Simulation summary

Crystal	Space group	System	Theory	Remark	Average electron effective mass [m_e]
Au<sub>2</sub>O<sub>5</sub>Sc<sub>2</sub>Se<sub>2</sub>Sr<sub>3</sub>	No. 139	-	r2SCAN+D3(BJ)	-	0.40
CdMgTe<sub>4</sub>Zn<sub>2</sub>	No. 6	-	PBEsol	-	0.10
AlCu<sub>2</sub>InS<sub>4</sub>	No. 121	-	HSE06	-	0.22
ordered Sc<sub>0.5</sub>In<sub>0.5</sub>N	No. 10	-	HSE06	-	0.35
Cl<sub>2</sub>SSr<sub>2</sub>	No. 166	-	r2SCAN+D4	-	0.72
BiKSr	No. 216	-	LDA	-	0.15
BiLaO<sub>6</sub>Ra<sub>2</sub>	No. 12	-	r2SCAN	-	0.46
C<sub>2</sub>O<sub>6</sub>SrZn	No. 148	-	PBEsol	-	0.96
Al<sub>4</sub>Ga<sub>3</sub>N<sub>7</sub>	No. 160	-	r2SCAN	-	0.26
CuOScSe	No. 129	-	r2SCAN	-	1.35
MgHg2ZnTe4	P3m1	-	HSE06	-	0.07
MgTe<sub>6</sub>Zn<sub>5</sub>	No. 156	-	TASK	-	0.18
ordered AlP<sub>0.2</sub>Sb<sub>0.8</sub>	No. 160	-	r2SCAN	-	0.18
AlGaN<sub>4</sub>Sc<sub>2</sub>	No. 156	-	HSE06	-	0.29
As<sub>2</sub>Cs<sub>2</sub>LiNa<sub>3</sub>	No. 6	-	WC	doubtful: the gap is so narrow that the bands may be inverted	0.10
Au<sub>3</sub>KNa<sub>2</sub>PSb	No. 160	-	SCAN	-	0.13
Ge<sub>5</sub>S<sub>2</sub>Se<sub>2</sub>Te	No. 160	-	HISS	-	0.24
rock-salt CsF	Fm-3m	+0.75% biaxial strain in the (001) plane	vdW-DF2	-	0.41
AsB<sub>4</sub>InPSb<sub>3</sub>	No. 1	-	optB86b-vdW	-	0.29
BeCd<sub>2</sub>STe<sub>2</sub>	No. 8	-	PBEsol	-	0.12
ordered Ba<sub>0.5</sub>Ca<sub>0.5</sub>F<sub>2</sub>	No. 141	-	r2SCAN	-	0.53
F<sub>6</sub>InNaSn	No. 149	-	MS-B86bl	-	0.73
LiIrTe2	R-3m	-	HSE06	-	0.44
KAgF2	P63/mmc	-	HLE16	-	0.79
Ag<sub>2</sub>AuRbS<sub>2</sub>	No. 12	-	PBEsol	-	0.42
Ca<sub>4</sub>OTe<sub>3</sub>	No. 221	-	MS1	-	0.38
NPSr<sub>3</sub>	No. 8	-	r2SCAN+D4	-	0.28
AlKS<sub>2</sub>	No. 166	-	WC	-	0.39
AlInNa<sub>2</sub>S<sub>2</sub>Se<sub>2</sub>	No. 5	-	LDA	-	0.24
Cd<sub>2</sub>HgMgS<sub>4</sub>	No. 38	-	PBEsol	-	0.11
BaMgS<sub>2</sub>	No. 62	-	TASK	-	0.51
Cd<sub>3</sub>SeTe<sub>3</sub>Zn	No. 160	-	PBEsol	-	0.05